Computed values

When Ti<sub>8</sub>MoSi<sub>3</sub>C<sub>3</sub> (Cm) (mid pair) is calculated with r2SCAN, the density of states within about 0.4 eV of the Fermi level is 0.507 states/eV per atom.